Calculated properties

4H-SiC (P63mc), S on C's site, on the hexagonal site of C, net spin 1 μB at charge +1 and 0 μB at charge 0; HSE06 (remark: from an extrapolated curve; such barriers missed their lab check, and real ones can be far lower); classical capture barrier from the configuration-coordinate curves (electron capture at charge +1): 0.00 eV
β-Si3N4, Ag_i, M_tot = 0 μ_B at q = -1, M_tot = 1 μ_B at q = -2; r²SCAN (remark: one charge is never the lowest (negative U); one vibration describes it poorly; such barriers missed their lab check, and real ones can be far lower); classical capture barrier from the configuration-coordinate curves (electron capture at charge -1): 0.65 eV
α-GaN, W_i, M_tot = 1 μ_B at q = +1, M_tot = 0 μ_B at q = 0; r²SCAN (remark: the same atoms are lower as another defect; such barriers missed their lab check, and real ones can be far lower); classical capture barrier from the configuration-coordinate curves (electron capture at charge +1): 0.08 eV; Marcus capture barrier (electron capture at charge +1): 0.08 eV; Marcus capture barrier (hole capture at charge 0): 1.42 eV
monoclinic HfO2, (H_i + La_Hf) complex, M_tot = 2 μ_B at q = +2, M_tot = 1 μ_B at q = +1; DD-r²SCAN (remark: the same atoms are lower as another defect; the host also self-traps holes; from an extrapolated curve; such barriers missed their lab check, and real ones can be far lower); classical capture barrier from the configuration-coordinate curves (hole capture at charge +1): 0.04 eV; Marcus capture barrier (hole capture at charge +1): 0.05 eV
alpha-Al2O3 (R-3c), P_Al, M_tot = 0 μ_B at q = +2, M_tot = 1 μ_B at q = +1; HISS (remark: one charge is never the lowest (negative U); such barriers missed their lab check, and real ones can be far lower); classical capture barrier from the configuration-coordinate curves (hole capture at charge +1): 1.31 eV
InGaZnO4 (P2/m), (H_i + V_O) complex, cation-ordered structure, O site coordinated by 3 In + 1 Zn, average distance 2.12 Å, total magnetic moment 1 μB for q = +2 and 0 μB for q = +1, metastable configuration for q = +1; HISS (remark: one charge is never the lowest (negative U); the pair isn't bound at some charges; one vibration describes it poorly; from an extrapolated curve; such barriers missed their lab check, and real ones can be far lower); classical capture barrier from the configuration-coordinate curves (electron capture at charge +2): 0.00 eV
m-ZrO2, S_O, O site type: 3 × Zr at mean 2.09 Å, spin polarization 0 μB at q = +4 and 1 μB at q = +3; r²SCAN (remark: it has rearranged away from the named sites; one charge is never the lowest (negative U); one vibration describes it poorly; the host also self-traps holes; such barriers missed their lab check, and real ones can be far lower); classical capture barrier from the configuration-coordinate curves (hole capture at charge +3): 0.20 eV; Marcus capture barrier (hole capture at charge +3): 0.05 eV
α-quartz SiO2 (P3_221), K_i, spin magnetic moments of 1 and 0 μB in charge states 0 and -1, respectively, metastable in charge state 0; HSE06 (remark: one charge is never the lowest (negative U); such barriers missed their lab check, and real ones can be far lower); classical capture barrier from the configuration-coordinate curves (electron capture at charge 0): 0.08 eV; Marcus capture barrier (electron capture at charge 0): 0.00 eV; Marcus capture barrier (hole capture at charge -1): 1.15 eV
wurtzite AlN (P6_3mc), Si_N, M_tot = 2 μ_B at q = +1, M_tot = 1 μ_B at q = 0; HISS (remark: the carrier changes its orbital on the way; from an extrapolated curve; such barriers missed their lab check, and real ones can be far lower); classical capture barrier from the configuration-coordinate curves (hole capture at charge 0): 1.48 eV
beta-Ga2O3 (C2/m), V_Ga, 4-fold O-coordinated Ga site, mean distance 1.84 Å, total magnetic moment 1 μB for q = -2 and 0 μB for q = -3, metastable configuration for q = -3; HSE06 (remark: one charge is never the lowest (negative U); an unsure charge correction; such barriers missed their lab check, and real ones can be far lower); classical capture barrier from the configuration-coordinate curves (electron capture at charge -2): 0.06 eV; Marcus capture barrier (electron capture at charge -2): 0.07 eV
diamond cubic Si (Fd-3m), interstitial vanadium atom, M_tot = 4 μ_B at q = +1, M_tot = 5 μ_B at q = 0; HSE06 (remark: the spin is unsure; this level is far from its measurements; such barriers missed their lab check, and real ones can be far lower); classical capture barrier from the configuration-coordinate curves (electron capture at charge +1): 0.15 eV; Marcus capture barrier (electron capture at charge +1): 0.13 eV
HfSiO4 (I4_1/amd), V_Hf, M_tot = 1 μ_B at q = -3, M_tot = 0 μ_B at q = -4; DD-r²SCAN (remark: one charge is never the lowest (negative U); the carrier changes its orbital on the way; from an extrapolated curve; such barriers missed their lab check, and real ones can be far lower); classical capture barrier from the configuration-coordinate curves (hole capture at charge -4): 0.31 eV
zinc-blende SiGe, (F_i + V_Ge) complex, ordered compound, not a random alloy, M_tot(q = -1) = 2 μB, M_tot(q = -2) = 1 μB; HISS (remark: the spin is unsure; the carrier changes its orbital on the way; such barriers missed their lab check, and real ones can be far lower); classical capture barrier from the configuration-coordinate curves (electron capture at charge -1): 0.02 eV; Marcus capture barrier (electron capture at charge -1): 0.02 eV; Marcus capture barrier (hole capture at charge -2): 1.64 eV
zinc-blende InP (F-43m), Fe_In, M_tot = 5 μ_B at q = 0, M_tot = 4 μ_B at q = -1; HSE06 (remark: this level is far from its measurements; such barriers missed their lab check, and real ones can be far lower); classical capture barrier from the configuration-coordinate curves (electron capture at charge 0): 0.88 eV; Marcus capture barrier (electron capture at charge 0): 0.85 eV; classical capture barrier from the configuration-coordinate curves (hole capture at charge -1): 0.46 eV; Marcus capture barrier (hole capture at charge -1): 0.44 eV